1. In-Zn-O in the amorphous phase (In:Zn at. ratio 1:3), O atom (bonded to 1 In and 3 Zn; 2.80 Å from the defect) at interstitial H (charge -1; as H on metal; nearest metals Zn at 1.7 Å, Zn at 1.7 Å, Zn at 2.6 Å, In at 3.0 Å and Zn at 3.1 Å): r2SCAN meta-GGA (remark: not checked against measurements; a learned potential made the glass; usually not the lowest form at this charge; includes a lasting rearrangement of the glass; without the cell's charged background, about 0.2 eV higher per unit of positive charge; with the core hole its sign may differ) initial-state contribution to the O 1s binding energy shift from the average over O atoms in the defect-free film -0.05 eV, initial-state chemical shift of the O 1s XPS binding energy from the same atom's defect-free value 0.23 eV
2. Ruddlesden-Popper Sr3Hf2O7, (001) film at +2% biaxial strain, space group Cmc21, the ideal Ruddlesden-Popper cell's axes a ≤ b: r2SCAN+rVV10 (remark: this method missed its lab check; the cell is polar, so this may be a frozen ferroelectric's response; r2SCAN+rVV10 missed a lab check of how strain shifts anatase's soft mode) soft phonon frequency for polarization along a 88 cm⁻¹, soft-mode frequency along the b axis 88 cm⁻¹, soft-mode wavenumber along c 142 cm⁻¹, soft-mode dielectric strength normalised to the sum over all polar phonons (E ∥ a) 0.46, soft-mode share of the b-axis lattice permittivity 0.46, Δε_soft/ε_ion along c 0.22
3. Al-terminated A15 Mo3Al(111) with a flat, clean surface, smallest surface unit cell: r2SCAN meta-GGA surface interlayer relaxation Δd12/d0 (negative for contraction) 7.6 %
4. hawleyite (CdS), Ta interstitial: HSE06 hybrid DFT (remark: a lower state may be missing; spin-orbit coupling matters here, and is left out; less sure for a partly filled d or f shell; this method missed its lab check) trap level Et − Ev (+4/+2) 1.20 eV, trap depth Ec − Et (+4/+2) 0.90 eV, trap level Et − Ev (+2/+1) 1.84 eV, trap depth Ec − Et (+2/+1) 0.26 eV
5. an 8-layer stack of MoS2 in AbA BcB CaC AbA BcB CaC AbA BcB stacking, sites lettered from the bottom, anions in capitals: HSE06-D3(BJ) on r2SCAN+rVV10 geometries (remark: not checked against measurements) electrostatic potential step Δφ across the slab (vacuum above minus below) -365.3 mV, P_2D (out of plane, positive upward) -3.234 pC/m
6. Si2ON2 (Cmc21), interstitial Li, in the growth that favours it most, with chemical potentials relative to the elements of -1.27 eV for Li: r2SCAN with HSE06 band edges (remark: a lower state may be missing; not checked against measurements) charge-state +1 formation energy (EF at the VB maximum) -2.80 eV, formation energy ΔEf with the Fermi level at the center of the bandgap 0.51 eV
7. SnF2⁺ + Br + 2e⁻ channel in electron ionization of gaseous SnF2Br: ωB97M-V//ωB97X-D3(BJ) (remark: not checked against measurements) 0 K thermochemical threshold energy 12.05 eV
8. NiAl (Pm-3m), free-standing 0.74 nm thick (111) film, 9 atomic layers, both faces Al-terminated: r2SCAN meta-GGA (remark: not checked against measurements) energy ΔE above the bulk crystal at T = 0 K with Al metal as the reservoir for atoms in excess of stoichiometry 0.328 eV/atom, surface energy per nominal area at 0 K (excess atoms referenced to Al metal) 1.67 J m-2
9. non-crystalline InGaZnO4 carrying 6.9 OH per nm² of surface, reacted GaCl3 (split into Cl2Ga (on O) and Cl (on Zn)), adsorbed at an areal density of 0.86/nm²: r2SCAN on r2SCAN+rVV10 geometries (remark: one small patch, and a learned potential made the glass; the surface is metastable, as it has a lower form; other products may be lower) adsorbate-induced vacuum level shift relative to the adsorbate-free surface 0.82 eV
10. methylated amorphous SiO2 with 2.8 Si-CH3/nm² and 1.4 OH/nm² (model of SiOCH), reaction O-H* + SiMe2(C2H4CF3)(NMe2) → O-SiMe2(C2H4CF3)* + HNMe2 (SiMe2(C2H4CF3)(NMe2) = (dimethylamino)dimethyl(3,3,3-trifluoropropyl)silane), slab cell with a surface area of 1.45 nm²: r2SCAN+rVV10 (remark: one patch of a glass that a learned potential made; the slab may have a lower form) final-state (FS) bond length of the new Si–O bond 1.64 Å
11. fluorinated m-ZrO2(001) with 7.5 bridging F/nm², surface F atom (bonded to 2 Zr; 0.6 Å below the surface's top heavy atom; one of 4 alike): r2SCAN ΔSCF on r2SCAN+rVV10 geometries (remark: its lab check passed, but had no case like this) F 1s photoelectron peak position on a vacuum-referenced binding-energy scale calibrated with one experimental line 691.13 eV
12. B at the Rh/TaN coincidence phase boundary, (111) plane of Rh against the N-terminated (0001) plane of WC-type TaN, area per solute 1.00 nm², supercell with 16:13 surface cells, rotation angle 13.9°, in-plane strains in TaN of 1.5% and 1.5%: RPBE (remark: not checked against measurements; an idealized interface, with no sites tried inside the TaN) ΔE_seg for the lowest-energy segregation site, bulk Rh interstitial reference (negative = attractive) -0.23 eV
13. aqueous-phase reaction of OH⁻ with Si(OH)3-SiH2OH (Si cluster model) that breaks the Si-Si bond, 3 additional explicit water molecules, 1 M etchant, associative mechanism: DLPNO-CCSD(T)/CBS//B3LYP-D4 plus ωB97M-V/SMD solvation (remark: this method missed its lab check) ΔG(separated reactants → reactant complex) at 25 °C -15.8 kJ mol⁻¹, ΔG_TS1 relative to the sum of the isolated reactants (Si–O bond making, T = 25 °C) 33.9 kJ mol⁻¹, Gibbs free energy of the first intermediate (adduct) relative to the separated reactants at 25 °C 6.2 kJ mol⁻¹, ΔG‡ of TS2 (Si–Si scission, 25 °C) measured from the separated reactants 31.5 kJ mol⁻¹, ΔG(IM2) relative to isolated reactants (bond cleaved, new group on central atom, T = 25 °C) -7.1 kJ mol⁻¹, Gibbs energy ΔG of transition state 3 (hydrogen transfer step) with respect to infinitely separated reactants at 25 °C -9.7 kJ mol⁻¹
14. tetragonal (P42/nmc) ZrO2 with Sc on 12.5% of the cation sites and compensating vacancies on 3.12% of the O sites, stress-free, one quasi-random Zr28Sc4O62 cell: HSE06 hybrid DFT (remark: not checked against measurements) pseudocubic lattice parameter, shortest axis 5.077 Å, intermediate-length cell edge in the pseudocubic setting 5.079 Å, max(apc, bpc, cpc) 5.154 Å
15. surface reaction MoI4* + SiI3* ⟶ MoI3* + SiI4* on the Si-terminated tetragonal MoSi2(112) slab: r2SCAN+rVV10//rev-vdW-DF2 (remark: this method puts whole depositions too far uphill; an adsorbate has partly split) energy change of the surface reaction, each species adsorbed on its own -1.28 eV
16. Si30C10O55H30 model of organosilicate glass (SiCOH) with a methyl-to-silicon ratio of 1:3, reaction Si-CH3 + HF → Si-F + CH4 of one molecule with one Si-CH3 bond, one bond chosen as representative, 1.83 Å long, coordination 3 O + 1 C at the attacked Si and 3 H + 1 Si at the leaving C, angles to the bond at that C 110°, 110°, 112°: r2SCAN+rVV10 (remark: this method missed its lab check on reaction energies; the glass is a bond-switching model) ΔG of reaction with the byproduct outgassed at 25 °C, 1 bar per gas -1.47 eV, ΔG of reaction with the byproduct outgassed at 400 °C, 1 bar per gas -1.42 eV, ΔG of reaction with the byproduct outgassed at 900 °C, 1 bar per gas -1.32 eV
17. gaseous W(OH)3⁺, singlet, cation of: trihydroxotungsten: ωB97X-D3(BJ) distance from the tungsten centre to a ligand oxygen atom 1.779 Å, O–W–O valence angle 120 degrees
18. fragmentation of gaseous In(NCO)3 into In(NCO)2 and NCO⁻ upon electron capture: B2GP-PLYP-D3(BJ)//ωB97X-D3(BJ) (remark: not checked against measurements) 0 K thermochemical threshold energy 0.02 eV
19. GaN, P–vacancy complex (P_{N}–V_{N}), spin-1/2 center with charge 0, near-Cs symmetry: HSE06 hybrid DFT total spin population on the Ga atoms 0.64 electrons, total spin population on the N atoms 0.36 electrons, total spin population on the P atoms -0.01 electrons
20. Si vacancy near the SiO2-covered polar faces of 4H-SiC, 1.3 Å beneath the SiO2-covered (000-1) C face of 4H-SiC, interface 2, site coordinated to 4 C: TASK (remark: one site in one model; shallow levels aren't counted; the defect moves or rebonds away from this site) stable charge state at the VBM of 4H-SiC 2 e, q at EF = E_CBM (4H-SiC) -1 e
21. L12 Al3Lu (Pm-3m), (110) top surface, current in that plane and perpendicular to [001], single crystal with fully diffuse surfaces: r2SCAN + a Boltzmann size-effect model (remark: not checked against measurements; its bulk resistivity comes from a calculation that missed its lab check) line resistivity at 295 K (5 nm CD, aspect ratio 1) 28.1 μΩ-cm, line resistivity at 295 K (10 nm CD, aspect ratio 1) 17.9 μΩ-cm, line resistivity at 295 K (20 nm CD, aspect ratio 1) 12.4 μΩ-cm
22. HCN(ads) → CH(ads) + N(ads) on the W(110) surface: rev-vdW-DF2 (remark: not checked against measurements) energy change of the surface reaction, each species adsorbed on its own -0.80 eV
23. Pt (Fm-3m), Ca on Pt's site at the top of the slip by 1/6[11-2] on (111): PBEsol on r2SCAN geometries (remark: not checked against measurements) E_seg at the site nearest the fault plane, negative for binding -0.199 eV
24. originally bare (0001) face of alpha-Al2O3 with 2.9 oxygen atoms removed per square nanometer and 2 F put in place of each, A = 1.37 nm² per surface cell: r2SCAN+rVV10 Q_Bader (mean) of added F bound to 2 Al -0.90 e, mean length of the F-Al bonds formed by added F with Al coordination number 2 1.835 Å